First-principles data

subsurface interstitial N in stepped Ru(10-15), N coverage 9.9 atoms/nm² (10 per cell), most weakly bound atom at its most stable site 2.15–4.3 Å below the surface, the rest staying adsorbed by rev-vdW-DF2 -> maximum displacement of a substrate atom due to all N atoms in the supercell 0.41 Å, lattice distortion energy of the host per cell, induced by all N atoms together 3.66 eV
atomic hydrogen on the (0001) surface of ferromagnetic cobalt, least strongly bound atom of the H adlayer (14.7 nm⁻², 7 per cell), lowest-energy site, other adatoms remaining on the surface by rev-vdW-DF2 -> maximum displacement of a substrate atom due to all H atoms in the supercell 0.04 Å, lattice distortion energy of the host per cell, induced by all H atoms together 0.04 eV
transition state for H penetration into the Si-terminated Mo₃Si(110) surface, weakest-bound atom of a 10.3 atoms/nm² H adlayer (7 per supercell), between its preferred adsorption site and its preferred subsurface site in the top 2.15 Å, others still adsorbed by rev-vdW-DF2 -> maximum displacement of a substrate atom due to all H atoms in the supercell 0.30 Å, lattice distortion energy of the host per cell, induced by all H atoms together 0.92 eV
transition state for H penetration into the Sc-terminated ScSi(010) surface, axes c < a < b, the most weakly bound atom of an adsorbed layer of 10.3 H atoms/nm² (6 per cell), with the others left on the surface, between its most stable site up to 2.15 Å deep and that 2.15 to 4.3 Å deep by rev-vdW-DF2 -> maximum displacement of a substrate atom due to all H atoms in the supercell 0.31 Å, lattice distortion energy of the host per cell, induced by all H atoms together 0.98 eV
transition state for diffusion of Si into the N-terminated ε-TaN(10-11) surface, silicon at 1.2 atoms/nm², between the lowest-energy surface site and the lowest-energy site 2.15–4.3 Å deep by rev-vdW-DF2 (remark: the saddle leads to a state with a displaced host atom) -> maximum host-atom displacement 1.91 Å, elastic energy of the host crystal 7.73 eV
adsorbed O atom on the W(110) surface, least strongly bound atom of the O adlayer (10.5 nm⁻², 6 per cell), lowest-energy site, other adatoms remaining on the surface by rev-vdW-DF2 -> maximum displacement of a substrate atom due to all O atoms in the supercell 0.19 Å, lattice distortion energy of the host per cell, induced by all O atoms together 0.37 eV